Calculated properties

Formula, Case, Method, Remark, Result
bare Cu(111), "(tert-butylimido)tris(dimethylamido)tantalum adsorbed on a full inhibitor layer of butanethiol (bound by BuSH → C4H9S* + ½ H2; 6.1 per nm²), less one molecule per cell,, 1.48 nm² cell", r2SCAN+rVV10, -, closest-contact distance r_min from adsorbate H to inhibitor H 2.15 angstrom; Ta height of the precursor above the pristine layer's top heavy atom 3.3 angstrom; Bader charge of the adsorbate 0.01 e
clean (110) surface of tungsten, "tetrakis(dimethylamido)hafnium adsorbed on a full inhibitor layer of octylphosphonic acid (bound by OctPO3H2 → PC8H18O3* + ½ H2; 5.4 per nm²), 1.48 nm² cell", r2SCAN+rVV10, -, closest-contact distance r_min from adsorbate H to inhibitor H 2.20 angstrom; Hf height of the precursor above the pristine layer's top heavy atom 3.0 angstrom; Bader charge of the adsorbate 0.01 e
bare Ru(0001), "bis(cyclopentadienyl)dimethylhafnium adsorbed on a full inhibitor layer of 3-hexyne (bound by hexyne → C6H9* + ½ H2; 3.2 per nm²), 1.57 nm² cell", r2SCAN+rVV10, -, closest-contact distance r_min from adsorbate H to inhibitor H 2.20 angstrom; Hf height of the precursor above the pristine layer's top heavy atom 3.4 angstrom; Bader charge of the adsorbate 0.00 e
OH-terminated amorphous HfO₂ (6.7 OH nm⁻²), "tetrakis(dimethylamido)hafnium adsorbed on a full inhibitor layer of octylphosphonic acid (bound by OctPO3H2 + OH* → PC8H17O3* + H* + H2O; 5.0 per nm²), less one molecule per cell,, 1.19 nm² cell", r2SCAN+rVV10, one patch of a glass that a learned potential made; the reference layer relaxed to a lower form, closest-contact distance r_min from adsorbate H to inhibitor H 2.27 angstrom; Hf height of the precursor above the pristine layer's top heavy atom 0.4 angstrom; Bader charge of the adsorbate 0.01 e